Calculated properties

ordered FeAs0.5P0.5 (Pmc21, orthorhombic); r²SCAN; bulk modulus 120 GPa
Mg2Cd2TeSe3 (C2); HSE06; calculated smallest direct gap 2.38 eV